elpasolite K2NaFeF6 was studied in PBE+U, where its calculated gap between filled and empty bands at the mesh's k-points, which can be wider than the band gap (0 if under 0.1 eV) equals 4.13 eV.

Within PBE+U, HoGdPd8C2 [P6/mmm] (remark: 4f levels left out) is found to have a calculated gap between filled and empty bands at the mesh's k-points, which can be wider than the band gap (0 if under 0.1 eV) of 0.00 eV.

Within r2SCAN, Cs2Bi2Fe2O7 [P-3m1, no. 164] is found to have a calculated gap between filled and empty bands at the mesh's k-points, which can be wider than the band gap (0 if under 0.1 eV) of 2.61 eV.

Na2NiF5 [C2/m, no. 12] was studied in PBE+U, where its calculated gap between filled and empty bands at the mesh's k-points, which can be wider than the band gap (0 if under 0.1 eV) equals 2.43 eV.

Na2CuMnF7 [Imma] was studied in r2SCAN, where its calculated gap between filled and empty bands at the mesh's k-points, which can be wider than the band gap (0 if under 0.1 eV) equals 0.00 eV.

Li3Fe4NbO8 [C2/m] was studied in PBE+U, where its calculated gap between filled and empty bands at the mesh's k-points, which can be wider than the band gap (0 if under 0.1 eV) equals 2.13 eV.

Within PBE+U, CdGeFe2O5 [P21/m, no. 11] is found to have a calculated gap between filled and empty bands at the mesh's k-points, which can be wider than the band gap (0 if under 0.1 eV) of 1.21 eV.

Sm2FeGe3 [P6/mmm, no. 191] was studied in PBE (remark: 4f levels left out), where its calculated gap between filled and empty bands at the mesh's k-points, which can be wider than the band gap (0 if under 0.1 eV) equals 0.00 eV.